Relaxed structures from a DFT study of Si on Al's site near the interface of amorphous Al2O3 on amorphous SiO2

They can include metastable forms and reference structures, such as a clean host or a free molecule. Learned potentials proposed many of the starting structures, and made any amorphous part.

A periodic cell (Al51O148Si36, charge -1), relaxed in HSE06:
235
Lattice="11 0 0 0 11 0 0 0 24.3453" pbc="T T T"
Al 2.522 2.611 0.041
O 3.546 1.111 0.058
Al 2.168 8.708 0.11
Si 5.299 1.093 0.179
O 0.876 1.981 0.254
Si 6.97 7.43 0.312
O 3.871 9.254 0.287
Si 8.768 5.206 0.445
O 3.034 6.094 0.379
Al 5.866 4.547 0.686
O 5.239 2.722 0.767
Al 10.482 2.917 0.802
O 1.695 10.302 0.838
Al 0.195 0.383 0.858
O 9.572 1.474 1.24
O 7.591 4.352 1.226
O 6.017 6.489 1.227
Al 9.754 7.778 1.2
O 8.018 8.309 1.279
Al 3.419 10.692 1.345
O 9.538 6.044 1.641
O 5.142 0.339 1.695
O 2.756 3.28 1.708
O 1.866 8.011 1.699
Al 2.47 6.42 1.978
Al 4.367 3.082 2.334
O 10.948 3.556 2.367
O 5.385 4.482 2.438
O 10.504 8.596 2.492
Al 8.529 1.276 2.624
O 0.305 0.023 2.655
Al 1.22 9.412 2.69
O 7.489 10.859 2.773
O 1.28 5.469 2.858
Al 7.388 9.088 2.855
Al 10.408 5.19 2.962
Al 5.489 6.648 2.964
O 2.991 10.231 3.028
O 7.116 2.337 3.078
Al 1.624 3.636 3.063
Al 7.191 4.202 3.107
O 5.881 8.333 3.115
Al 5.963 0.906 3.242
O 3.708 6.518 3.276
O 4.495 2.014 3.712
O 8.861 4.422 3.716
O 1.669 2.042 3.948
Al 0.251 1.035 4.071
O 9.496 1.422 4.082
O 6.559 5.677 4.123
O 8.454 8.466 4.097
O 2.875 4.081 4.331
O 10.233 6.347 4.283
Al 10.25 8.096 4.253
O 1.002 8.7 4.394
Al 3.846 10.387 4.551
O 5.566 10.856 4.646
Al 3.103 5.759 4.776
Al 3.175 2.369 5.001
Al 9.161 5.277 5.316
Al 9.335 2.372 5.546
O 10.896 3.124 5.535
O 3.582 8.889 5.495
O 0.232 10.985 5.546
O 3.021 0.576 5.613
Al 7.941 8.288 5.795
Al 1.895 8.398 5.837
O 4.445 5.729 5.866
Al 6.273 6.007 5.873
O 2.022 6.649 6.047
O 8.382 3.744 6.103
O 7.982 10.083 6.132
Al 6.512 0.088 6.19
O 8.129 6.491 6.153
O 6.158 7.781 6.225
O 9.9 8.427 6.163
O 6.599 1.743 6.534
Al 9.716 10.426 6.48
Al 1.63 0.182 6.604
O 3.518 3.02 6.698
O 10.374 5.468 6.668
Al 4.737 8.632 6.792
O 9.414 1.224 6.863
Al 10.977 3.898 7.058
O 6.118 4.665 7.13
Al 7.115 3.222 7.182
O 5.592 10.086 7.244
Al 4.34 4.584 7.301
O 1.734 9.514 7.301
Al 9.773 6.889 7.54
O 1.537 4.255 7.703
Al 1.812 5.98 7.733
O 1.292 1.456 7.757
O 10.162 10.457 8.22
Al 2.509 2.836 8.269
O 3.48 5.87 8.346
Al 10.516 1.299 8.364
O 10.142 3.106 8.423
O 0.444 6.938 8.434
O 8.774 8.105 8.508
O 4.021 8.749 8.454
O 8.739 5.676 8.757
O 7.36 3.288 8.986
O 4.242 3.623 8.998
Al 2.448 9.363 8.973
Al 5.716 9.586 8.964
Al 8.944 9.692 9.223
O 7.325 10.364 9.319
Al 8.985 4.037 9.372
Al 7.766 6.988 9.406
O 6.234 7.9 9.621
O 5.057 0.073 9.727
Al 5.823 3.64 9.856
O 1.93 2.717 9.969
O 2.43 10.825 9.964
Al 3.678 5.32 10.13
O 10.83 1.008 10.203
Al 0.668 6.853 10.206
O 1.735 5.432 10.258
O 1.897 8.186 10.272
O 5.602 5.275 10.409
Al 6.663 0.6 10.519
Al 1.582 1.212 10.813
O 9.507 9.838 10.844
O 8.282 1.188 10.928
O 9.775 4.129 10.922
O 5.915 2.381 11.117
O 7.789 6.719 11.138
O 3.998 6.857 11.1
Al 4.012 10.786 11.107
Si 9.64 0.382 11.211
Al 5.853 6.949 11.201
O 10.329 7.221 11.199
Al 1.52 3.932 11.322
Si 2.912 7.95 11.6
O 3.332 4.125 11.705
O 3.659 9.291 11.885
O 5.8 10.881 11.948
O 3.083 0.944 12.071
O 0.936 2.312 12.217
Si 9.057 7.039 12.154
O 7.593 3.943 12.265
Si 9.173 4.253 12.415
Si 6.438 2.918 12.612
O 10.158 0.581 12.726
O 0.925 4.875 12.698
O 1.992 7.326 12.753
O 6.003 7.726 12.774
O 9.263 5.718 13.061
O 8.562 8.188 13.179
Si 10.771 1.957 13.326
Si 3.72 4 13.293
O 9.729 3.155 13.428
O 5.321 3.818 13.356
Si 6.086 0.202 13.505
O 6.857 1.642 13.517
Si 1.677 5.951 13.592
Si 3.239 1.08 13.702
Si 7.053 8.359 13.805
O 3.118 2.662 14.008
O 3.121 5.298 14.058
O 6.878 9.967 14.124
O 4.65 0.47 14.192
O 2.133 0.188 14.456
O 0.764 6.406 14.824
O 0.117 1.665 14.867
O 6.93 7.673 15.267
Si 1.081 0.616 15.611
O 0.337 10.35 16.236
Si 0.066 6.517 16.254
O 9.911 5.403 16.494
O 10.393 7.978 16.454
O 1.859 1.385 16.768
Si 6.87 7.793 16.872
Si 10.736 9.303 17.309
O 7.148 9.373 17.27
O 1.214 6.323 17.361
O 5.449 7.264 17.428
O 8.195 1.146 17.55
O 7.856 6.678 17.501
O 1.8 3.806 17.648
Si 8.893 5.481 17.76
O 8.241 3.972 17.915
O 3.257 8.328 18.041
Si 7.995 10.555 18.04
Si 1.898 2.275 18.088
O 9.479 9.954 18.064
Si 1.902 5.258 18.339
Si 8.019 2.478 18.53
O 3.446 5.723 18.483
Si 4.264 7.138 18.493
O 0.721 8.891 18.503
O 3.316 2.023 18.822
O 9.731 6.02 19.044
O 6.5 2.252 19.093
Si 2.209 8.988 19.069
O 0.757 1.785 19.152
O 2.52 10.551 19.179
O 7.267 10.757 19.482
O 1.069 5.133 19.73
O 9.005 2.361 19.831
Si 3.297 0.775 19.851
Si 6.274 0.927 20.017
O 4.754 7.355 20.031
O 4.796 0.32 20.06
Si 10.639 5.635 20.334
O 2.384 8.204 20.467
Si 0.793 1.392 20.746
O 2.376 1.214 21.131
O 9.634 4.609 21.083
O 10.953 0.092 21.163
Si 9.536 3.033 21.224
Si 3.721 7.688 21.268
O 6.464 1.365 21.541
O 0.061 2.581 21.543
O 0.03 6.663 21.48
O 10.003 8.885 21.919
O 3.428 6.35 22.125
O 4.323 8.937 22.115
Si 10.019 10.43 22.332
O 8.5 10.984 22.271
O 8.563 2.591 22.436
Si 7.633 1.278 22.628
Si 0.016 7.82 22.594
O 1.498 8.355 22.941
O 2.76 3.91 23.277
Si 3.57 5.314 23.392
O 5.143 4.981 23.549
Si 5.033 9.592 23.453
O 6.247 8.482 23.721
O 10.504 10.586 23.835
O 7.943 6.318 23.923
O 10.426 7.434 24.033
O 6.886 1.261 24.055
O 9.823 4.196 24.189

A periodic cell (Al52O148Si35), relaxed in r2SCAN:
235
Lattice="11 0 0 0 11 0 0 0 24.3453" pbc="T T T"
O 3.458 1.224 0.004
Al 2.282 8.768 0.05
O 4.035 9.514 0.102
Al 5.184 1.307 0.232
O 0.845 2.016 0.216
Si 7.086 7.453 0.327
Si 8.81 5.21 0.442
O 3.132 6.22 0.353
Al 0.199 0.373 0.745
Al 5.906 4.698 0.687
O 1.738 10.352 0.688
O 5.437 2.903 0.763
Al 10.44 2.901 0.797
O 9.514 1.458 1.198
O 6.053 6.575 1.194
Al 9.825 7.778 1.237
O 7.616 4.431 1.257
O 8.094 8.344 1.294
Al 3.385 10.843 1.334
O 9.599 6.041 1.621
O 2.814 3.344 1.662
O 2.008 8.111 1.661
O 5.073 0.434 1.754
Al 2.514 6.48 1.964
Al 4.423 3.194 2.333
O 10.96 3.557 2.336
O 5.385 4.633 2.441
O 10.584 8.583 2.517
O 0.336 0.026 2.561
Al 8.539 1.291 2.642
O 1.289 5.501 2.748
Al 1.261 9.414 2.711
O 7.477 10.886 2.747
Al 7.405 9.114 2.887
Al 1.65 3.662 3.017
Al 10.448 5.2 2.961
Al 5.507 6.644 2.982
O 2.975 10.277 2.997
O 7.136 2.377 3.076
Al 7.242 4.241 3.134
O 5.898 8.344 3.1
Al 5.946 0.96 3.26
O 3.715 6.562 3.297
O 4.539 2.135 3.723
O 8.914 4.436 3.715
O 1.707 2.051 3.872
Al 0.299 1.026 4.011
O 9.546 1.435 4.057
O 6.619 5.703 4.14
O 8.49 8.468 4.092
O 2.845 4.13 4.319
O 10.291 6.351 4.289
Al 10.298 8.103 4.287
O 1.061 8.701 4.4
Al 3.852 10.391 4.534
O 5.566 10.885 4.64
Al 3.13 5.79 4.807
Al 3.185 2.409 4.989
Al 9.214 5.279 5.33
Al 9.391 2.381 5.536
O 10.95 3.144 5.525
O 3.608 8.893 5.481
O 0.267 10.994 5.502
O 3.032 0.598 5.578
Al 7.978 8.298 5.809
O 4.489 5.73 5.869
Al 6.32 6.013 5.898
Al 1.925 8.405 5.865
O 8.414 3.744 6.088
O 2.054 6.657 6.076
O 8.002 10.1 6.114
Al 6.522 0.098 6.196
O 8.181 6.5 6.167
O 6.193 7.79 6.218
O 9.941 8.455 6.151
O 6.614 1.755 6.531
Al 9.746 10.437 6.465
Al 1.653 0.196 6.589
O 3.538 3.036 6.679
O 10.417 5.464 6.68
O 9.456 1.231 6.847
Al 4.758 8.629 6.789
Al 0.028 3.893 7.069
O 6.162 4.675 7.149
Al 7.155 3.224 7.191
O 5.602 10.088 7.243
Al 4.378 4.579 7.315
O 1.751 9.532 7.302
Al 9.796 6.863 7.572
O 1.578 4.254 7.727
O 1.318 1.46 7.752
Al 1.848 5.98 7.77
O 10.182 10.454 8.209
Al 2.55 2.825 8.289
Al 10.543 1.295 8.376
O 10.171 3.103 8.425
O 3.521 5.858 8.372
O 0.47 6.948 8.447
O 4.025 8.734 8.445
O 8.779 8.098 8.491
O 8.773 5.666 8.77
O 7.39 3.277 8.999
O 4.268 3.58 8.989
Al 2.456 9.357 8.986
Al 5.725 9.577 8.967
Al 8.958 9.687 9.209
O 7.337 10.36 9.306
Al 9.017 4.023 9.392
Al 7.778 6.979 9.41
O 6.241 7.886 9.621
O 5.06 0.051 9.743
Al 5.841 3.615 9.867
O 1.937 2.707 9.983
O 2.442 10.815 9.982
O 10.845 0.999 10.209
Al 3.686 5.309 10.167
Al 0.683 6.852 10.223
O 1.744 5.425 10.27
O 1.912 8.181 10.3
O 5.603 5.25 10.426
Al 6.673 0.584 10.527
Al 1.597 1.201 10.836
O 9.519 9.817 10.833
O 8.294 1.179 10.93
O 9.817 4.111 10.942
O 5.92 2.352 11.126
O 7.796 6.695 11.141
O 4.001 6.847 11.131
Al 4.025 10.767 11.136
Si 9.65 0.362 11.21
Al 5.859 6.931 11.207
O 10.336 7.206 11.204
Al 1.506 3.921 11.336
Si 2.914 7.941 11.644
O 3.33 4.108 11.722
O 3.658 9.284 11.938
O 5.823 10.848 11.964
O 3.093 0.932 12.097
O 0.938 2.295 12.241
Si 9.064 7.024 12.159
O 7.606 3.921 12.254
Si 9.186 4.237 12.43
Si 6.452 2.894 12.621
O 10.158 0.551 12.73
O 0.919 4.864 12.72
O 1.987 7.312 12.797
O 6.008 7.719 12.773
O 9.266 5.707 13.078
O 8.577 8.189 13.17
Si 10.763 1.93 13.339
Si 3.726 3.979 13.311
O 5.33 3.792 13.367
Si 6.101 0.175 13.524
O 6.879 1.617 13.529
O 9.727 3.137 13.452
Si 1.675 5.926 13.629
Si 3.245 1.062 13.732
Si 7.069 8.333 13.804
O 3.117 2.647 14.039
O 3.128 5.278 14.079
O 4.662 0.454 14.211
O 6.876 9.932 14.166
O 2.141 0.169 14.501
O 0.08 1.611 14.884
O 0.772 6.336 14.895
O 6.976 7.572 15.24
Si 1.058 0.583 15.634
Si 0.023 6.482 16.297
O 0.335 10.312 16.295
O 10.329 7.944 16.447
O 9.882 5.361 16.583
O 1.796 1.398 16.792
Si 6.844 7.699 16.835
O 7.113 9.29 17.204
O 5.383 7.179 17.326
Si 10.689 9.249 17.328
O 8.195 1.076 17.547
O 1.117 6.353 17.476
O 1.695 3.841 17.617
O 7.806 6.616 17.568
Si 8.85 5.42 17.838
O 8.214 3.897 17.956
O 3.209 8.313 17.986
Si 7.941 10.473 17.981
Si 1.761 2.319 18.085
O 9.422 9.879 18.093
Si 1.802 5.246 18.405
Si 4.217 7.112 18.419
Si 7.93 2.401 18.513
O 0.647 8.795 18.541
O 3.35 5.726 18.559
O 3.155 2.09 18.887
O 6.341 2.172 18.884
Si 2.161 8.994 19.003
O 2.362 10.585 18.994
O 0.584 1.854 19.141
O 9.626 5.892 19.194
O 7.094 10.668 19.37
Si 3.116 0.753 19.788
Si 6.083 0.857 19.796
O 0.972 4.994 19.796
O 8.749 2.244 19.942
O 4.795 7.399 19.925
O 4.614 0.254 19.957
Si 10.542 5.447 20.467
O 2.464 8.349 20.463
Si 0.601 1.313 20.689
O 10.725 10.986 20.946
O 2.176 1.075 21.093
O 9.49 4.427 21.224
Si 3.819 7.772 21.175
O 6.362 1.325 21.31
Si 9.314 2.84 21.36
O 10.851 2.384 21.639
O 0.029 6.428 21.641
O 10.121 8.73 21.865
O 4.559 9.046 21.97
O 3.547 6.483 22.103
O 8.334 10.571 22.133
Si 9.968 10.28 22.207
Si 7.414 0.83 22.373
O 8.352 2.168 22.569
Si 0.123 7.709 22.617
O 1.61 8.286 22.91
O 2.774 4.032 23.255
Si 5.239 9.517 23.341
Si 3.633 5.415 23.363
O 6.08 0.137 23.459
O 5.202 5.062 23.512
O 6.424 8.502 23.663
O 10.447 10.652 23.679
O 8.024 6.346 23.909
O 9.774 4.145 24.131
O 10.544 7.482 24.09
Al 2.462 2.711 24.341

A periodic cell (Al103O296Si71, charge +1), relaxed in HSE06:
470
Lattice="11 11 0 -11 11 0 0 0 24.3453" pbc="T T T"
Al 2.363 8.46 0.05
Si -5.7 11.971 0.026
Al 2.601 2.788 0.084
Al 5.353 12.018 0.123
Al 2.5 13.932 0.145
Al 2.383 19.387 0.051
O 2.865 6.368 0.247
O 2.901 17.368 0.21
O 1.069 1.92 0.338
Si -3.855 7.386 0.268
Si 7.128 7.441 0.259
Si -2.079 5.138 0.424
O -6.801 8.741 0.353
O 4.167 8.731 0.375
O 1.04 12.981 0.376
Si -2.116 16.177 0.412
O 4.067 13.169 0.51
O -8.645 10.278 0.593
O 2.364 10.323 0.601
Al -5.037 15.839 0.613
Al 6.016 15.802 0.591
Al -0.444 2.791 0.793
Al -10.147 11.205 0.762
Al 0.866 11.245 0.757
Al -0.494 13.829 0.848
O -3.375 15.363 1.125
O -1.512 1.531 1.196
O -3.332 4.351 1.159
O -4.922 6.528 1.191
O 6.073 6.564 1.192
Al -1.144 7.752 1.248
O -1.594 12.572 1.167
Al -1.144 18.773 1.234
O -2.904 8.292 1.26
O 8.101 8.327 1.253
Al -7.194 10.05 1.584
Al 3.824 10.056 1.607
O -5.918 11.339 1.593
O -1.396 6.013 1.65
O 1.831 8.04 1.706
O 5.143 11.217 1.738
O -1.47 17.05 1.653
O 1.9 19.002 1.718
O 2.764 3.405 1.769
O 2.65 14.722 1.77
Al 2.406 17.314 1.948
Al 2.393 6.403 1.956
O -5.546 15.123 2.121
O 5.453 15.092 2.078
Al 4.173 13.95 2.184
O -0.03 3.545 2.35
O -0.077 14.551 2.401
O -10.335 10.88 2.536
O 0.603 10.892 2.507
O -0.493 8.546 2.612
Al -2.496 12.271 2.566
Al 8.529 12.282 2.571
O -0.462 19.538 2.603
O -3.555 10.853 2.719
Al -3.593 9.101 2.832
Al 7.438 9.119 2.837
O 7.511 10.857 2.786
Al -5.556 6.773 2.925
Al 5.477 6.817 2.929
O -5.2 8.467 2.931
Al 1.24 9.232 2.891
Al -6.887 14.408 2.863
O 1.19 16.542 2.936
Al 1.273 20.189 2.885
Al -3.857 4.111 3.005
Al -0.665 5.103 3.008
O 1.324 5.463 3.008
O 5.832 8.494 2.966
Al -3.821 15.127 2.988
Al -0.667 16.161 2.987
Al 1.552 3.606 3.117
O -3.901 13.292 3.095
O 7.107 13.278 3.111
O 3.726 6.462 3.167
O -7.886 9.903 3.175
O 3.063 9.895 3.179
Al -5.077 11.908 3.237
Al 1.524 14.696 3.193
O 3.701 17.428 3.198
Al 5.937 11.877 3.264
O 4.421 13.001 3.637
O -2.217 4.368 3.688
O -2.22 15.397 3.682
O -6.517 12.972 3.771
O -4.619 5.608 3.924
Al 0.318 11.901 3.93
O 1.662 13.009 3.891
O -4.629 16.617 3.929
Al 0.333 0.861 3.958
O -1.37 1.374 3.969
O 1.649 2.031 4.029
O -1.412 12.353 3.967
O -2.616 8.396 4.085
O -2.594 19.399 4.088
O 3.053 4.023 4.217
O -0.788 6.258 4.308
Al -0.805 7.992 4.336
O -0.822 17.271 4.328
Al -0.79 18.998 4.341
O 2.762 15.077 4.438
O 0.983 8.548 4.515
O 1.002 19.546 4.522
O -5.427 10.809 4.638
Al 3.029 5.77 4.739
Al -7.095 10.225 4.701
Al 3.865 10.297 4.688
O 5.55 10.847 4.681
Al 3.047 16.753 4.802
Al 3.157 13.346 4.993
Al -7.82 13.207 5.077
Al -1.832 5.184 5.35
Al -1.863 16.192 5.346
Al -1.587 2.401 5.398
O -0.158 3.412 5.385
O 0.246 10.903 5.448
Al -1.598 13.373 5.412
O -0.134 14.311 5.41
O -10.741 10.873 5.467
O -7.425 8.752 5.623
O 3.565 8.803 5.61
O -7.989 11.456 5.638
O 2.988 11.538 5.599
O 4.392 5.692 5.796
Al -4.758 5.929 5.761
Al -3.102 8.211 5.803
Al 7.899 8.215 5.8
O 4.427 16.709 5.828
Al -4.779 16.941 5.761
O -2.979 6.384 5.978
Al 1.88 8.321 5.969
O -2.641 14.647 6.04
O -3 17.389 5.997
Al 1.88 19.3 5.987
O -2.62 3.66 6.067
O 1.996 6.566 6.095
O -3.023 10.038 6.101
O 7.978 10.043 6.103
O 2.001 17.566 6.143
O -4.875 7.716 6.175
O 6.103 7.727 6.155
O -1.161 8.346 6.173
Al -4.495 11.022 6.21
Al 6.51 11.035 6.226
O -1.158 19.345 6.181
Al -1.307 10.434 6.434
Al 9.691 10.436 6.438
Al -9.412 11.107 6.621
Al 1.591 11.149 6.587
O -4.46 12.666 6.576
O 6.588 12.67 6.605
O -0.691 5.506 6.739
O -1.514 12.234 6.734
O 9.531 12.252 6.713
O -7.52 13.98 6.663
O 3.534 13.963 6.687
O -0.708 16.473 6.728
Al -6.26 8.489 6.91
Al 4.735 8.534 6.889
Al -0.037 3.943 7.032
Al -0.017 14.922 7.023
O -4.916 15.586 6.998
O 6.111 15.592 7.02
Al -3.899 14.161 7.139
O -5.413 9.989 7.239
Al 7.122 14.171 7.163
Al 4.329 4.554 7.264
O 1.694 9.509 7.344
O 5.605 10 7.259
Al 4.351 15.546 7.275
O -9.308 9.479 7.368
Al -1.181 6.926 7.628
Al -1.183 17.902 7.625
O 1.275 1.451 7.693
O 1.539 4.232 7.672
O 1.267 12.455 7.696
O 1.55 15.223 7.681
Al 1.833 5.942 7.849
Al 1.845 16.928 7.882
O -0.881 10.483 8.172
O 10.108 10.496 8.175
Al 2.523 13.804 8.248
Al -0.489 1.319 8.33
Al 2.506 2.813 8.26
O 3.539 5.869 8.322
Al -0.491 12.314 8.329
O 3.558 16.871 8.334
O -0.877 3.115 8.371
O -0.882 14.108 8.364
O 0.473 6.985 8.454
O -2.249 8.129 8.503
O -6.998 8.745 8.53
O 3.995 8.749 8.514
O 0.458 17.954 8.467
O -2.241 19.122 8.509
O -2.294 16.702 8.743
O -2.278 5.71 8.753
O -3.653 14.301 8.937
O -6.755 14.595 8.941
Al -8.564 9.369 9.035
Al 2.433 9.387 9.015
Al -5.297 9.616 8.992
Al 5.706 9.606 9.004
O 7.366 14.309 8.96
O 4.265 14.615 8.973
Al -2.077 9.723 9.212
Al 8.928 9.714 9.221
Al -2.02 4.06 9.346
O -3.689 10.402 9.302
O 7.315 10.386 9.324
Al -2.031 15.05 9.329
Al -3.256 7.009 9.411
Al -3.255 18.007 9.411
O -4.778 7.925 9.616
O 6.217 7.914 9.617
O -5.954 11.116 9.711
O 5.05 11.109 9.72
Al -5.182 14.646 9.82
Al 5.838 14.652 9.841
O 1.918 2.724 9.938
O 1.939 13.719 9.936
O -8.581 10.856 9.963
O 2.425 10.86 9.965
Al 3.705 5.344 10.129
O 1.749 5.454 10.145
Al 3.729 16.332 10.127
O 1.762 16.447 10.141
O -0.169 1.035 10.165
Al 0.68 6.887 10.24
O -0.17 12.033 10.164
Al 0.674 17.868 10.249
O 1.898 8.213 10.305
O 1.893 19.196 10.314
O -5.405 16.286 10.374
O 5.621 16.296 10.389
Al -4.341 11.647 10.51
Al 6.661 11.64 10.519
O -1.489 9.873 10.818
O 9.526 9.87 10.823
Al -9.426 12.235 10.818
Al 1.576 12.236 10.814
O -1.221 4.159 10.888
O -2.714 12.223 10.906
O 8.289 12.219 10.906
O -1.24 15.158 10.875
O -3.223 6.75 11.137
O 3.997 6.868 11.117
Al -6.98 10.827 11.109
Al 4.02 10.829 11.115
O -5.091 13.409 11.093
O 5.918 13.405 11.106
O -3.229 17.738 11.137
O 4.004 17.862 11.123
Al -5.141 6.974 11.219
Al 5.853 6.965 11.215
O -0.688 7.256 11.171
Si -1.355 11.417 11.189
Si 9.648 11.416 11.191
O -0.693 18.25 11.178
Al 1.507 3.958 11.268
Al 1.531 14.954 11.266
Si 2.93 7.982 11.621
Si 2.933 18.973 11.626
O 3.311 4.156 11.667
O 3.329 15.154 11.676
O -7.311 9.316 11.86
O 3.69 9.319 11.871
O -5.202 10.925 11.935
O 5.8 10.922 11.944
Si -1.948 7.077 12.143
O -7.932 11.968 12.066
O 3.067 11.964 12.077
Si -1.954 18.067 12.147
O 0.934 2.368 12.187
O -3.407 3.975 12.23
O 0.937 13.37 12.181
O -3.419 14.98 12.227
Si -1.828 4.29 12.384
Si -1.838 15.284 12.374
O 0.9 4.967 12.582
Si -4.576 13.964 12.59
Si 6.438 13.957 12.602
O 0.914 15.969 12.576
O -0.814 11.62 12.695
O 10.181 11.623 12.699
O 1.991 7.378 12.765
O -4.985 7.771 12.778
O 6.007 7.759 12.777
O 2.003 18.377 12.782
O -1.743 5.753 13.038
O -1.744 16.741 13.039
O -2.42 8.248 13.144
O -2.431 19.233 13.15
Si -0.223 2.005 13.306
Si 3.696 4.029 13.265
Si -0.22 13.006 13.299
O -5.7 14.874 13.312
O 5.313 14.865 13.327
Si 3.71 15.025 13.274
O -1.27 3.198 13.4
O -1.275 14.191 13.387
Si -4.915 11.247 13.495
Si 6.089 11.242 13.504
O -4.159 12.695 13.502
O 6.855 12.686 13.511
Si 1.635 5.985 13.558
Si 1.645 16.979 13.565
Si -7.767 12.104 13.7
Si 3.237 12.102 13.709
Si -3.919 8.416 13.79
Si 7.069 8.402 13.794
O 3.063 5.309 14.029
O -7.888 13.69 13.986
O 3.117 13.689 13.993
O 3.073 16.304 14.037
O -4.106 10.021 14.106
O 6.888 10.007 14.113
O -6.354 11.498 14.18
O 4.652 11.5 14.189
O -8.872 11.213 14.451
O 2.135 11.216 14.47
O 0.144 1.735 14.843
O 0.677 6.404 14.764
O 0.15 12.742 14.837
O 0.687 17.386 14.776
O -3.981 7.731 15.251
O 6.996 7.713 15.254
Si -9.945 11.639 15.588
Si 1.049 11.642 15.593
O 0.229 10.385 16.136
O 0.245 21.381 16.143
Si -0.02 6.527 16.197
Si -0.011 17.523 16.207
O -1.204 5.444 16.439
O -0.653 8.001 16.423
O -0.645 18.997 16.422
O -1.189 16.436 16.457
Si -4.149 7.84 16.844
O -9.177 12.335 16.799
O 1.797 12.328 16.823
Si 6.849 7.829 16.85
O -5.615 7.288 17.248
Si -0.314 9.345 17.245
Si -0.32 20.346 17.246
O 1.135 6.289 17.287
O 5.397 7.266 17.284
O -3.918 9.415 17.298
O 7.074 9.407 17.288
O 1.138 17.296 17.307
O -3.216 6.726 17.549
O -3.198 17.725 17.549
O -2.846 12.185 17.609
O 8.131 12.184 17.583
O 1.672 3.75 17.696
Si -2.171 5.52 17.744
O 1.699 14.759 17.682
Si -2.163 16.516 17.756
O -2.82 4.015 17.931
O -7.811 8.314 17.919
O 3.215 8.32 17.952
O -1.562 9.972 18.037
O 9.425 9.979 18.018
Si 7.942 10.584 18.048
O -2.808 15.009 17.95
Si 1.851 2.22 18.123
Si -3.042 10.582 18.064
Si 1.845 13.233 18.133
Si 1.841 5.245 18.268
O 3.401 5.681 18.294
Si -6.792 7.113 18.302
Si 4.209 7.095 18.327
Si 1.848 16.246 18.279
O 3.406 16.693 18.317
O 0.72 8.996 18.42
O 0.701 20.001 18.436
Si -3.002 13.52 18.585
Si 7.995 13.521 18.563
O -7.715 13.013 18.847
O 3.271 13.009 18.862
O -1.275 6.06 18.99
Si -8.806 8.998 18.98
Si 2.2 8.993 19.002
O -1.277 17.044 19.014
O 0.739 1.677 19.194
O -8.371 10.51 19.222
O 0.719 12.736 19.214
O -4.494 13.284 19.212
O 6.515 13.29 19.216
O 2.61 10.51 19.268
O -3.731 10.762 19.535
O 7.252 10.762 19.517
O 1.093 5.256 19.714
O 1.088 16.222 19.721
O -1.952 2.433 19.817
O -6.282 7.29 19.85
O 4.693 7.231 19.886
Si -7.686 11.785 19.901
Si 3.304 11.79 19.926
O -1.989 13.432 19.876
Si -4.685 11.944 20.118
Si 6.319 11.949 20.126
O -6.184 11.402 20.213
O 4.81 11.425 20.23
Si -0.354 5.741 20.282
Si -0.353 16.719 20.299
O 2.321 8.117 20.362
O 2.337 19.138 20.351
Si 0.789 1.381 20.803
Si 0.766 12.399 20.812
O -1.294 4.698 21.071
Si -7.332 7.549 21.058
Si 3.636 7.507 21.088
O -1.304 15.693 21.108
Si -1.423 3.125 21.195
O -8.628 12.202 21.173
O 2.349 12.221 21.191
O -0.039 0.11 21.333
O -0.077 11.114 21.284
Si -1.457 14.124 21.251
O -0.043 6.834 21.399
O -0.018 17.812 21.407
O 0.077 2.617 21.546
O -4.389 12.315 21.64
O 6.64 12.308 21.638
O 0.036 13.598 21.606
O 3.403 17.234 21.943
O 3.328 6.197 21.97
O -6.689 8.673 22.045
O 4.281 8.614 22.076
O -1.098 8.974 22.148
O -1.08 19.956 22.137
O -2.423 2.801 22.417
Si -0.91 10.512 22.547
O -2.475 13.805 22.478
Si -0.006 7.87 22.619
Si 10.094 10.491 22.566
Si 0.013 18.858 22.62
O -2.361 11.193 22.765
O 8.662 11.199 22.763
Si -3.317 12.47 22.803
Si 7.714 12.495 22.805
O 1.498 8.369 22.934
O 1.523 19.343 22.928
O 2.499 15.099 23.261
Si 3.447 16.385 23.312
O 2.414 4.103 23.359
Si 3.377 5.37 23.354
Si -5.915 9.099 23.352
Si 5.032 9.161 23.36
O -5.721 10.677 23.413
O 5.093 10.731 23.379
O -4.525 8.303 23.505
O 6.451 8.393 23.537
O 4.971 15.918 23.616
O 4.909 4.911 23.652
O -2.977 6.212 23.9
O -3.004 17.258 23.884
O -0.171 10.551 23.962
O -0.197 21.467 24.003
O -0.518 7.369 24.068
O -0.496 18.35 24.07
O -0.996 4.155 24.205
O -4.232 12.633 24.172
O 6.876 12.743 24.162
O -6.925 12.934 24.175
O -1.016 15.189 24.227
